According to rev-vdW-DF2, Sb substituting for one Pd atom at a depth of 2.3 Å in Pd(111) has a Sb z-coordinate relative to the top atoms of the clean slab (positive towards vacuum) of -2.15 Å, an off-site displacement of Sb of 0.11 Å, a shortest Sb–Pd distance of 2.75 Å, a net Bader charge of Sb of 0.84 e and a maximum displacement of the host atoms of 0.08 Å.